- BaAu$_{2}$ [P6/mmm, hexagonal], (10$\bar{1}$2) facet: r²SCAN surface energy 0.7 J/m2